First-principles data

KTlCl4 [I41/a], (001) surface, 11.3 Å film / mBEEF / CBM depth below vacuum 5.18 eV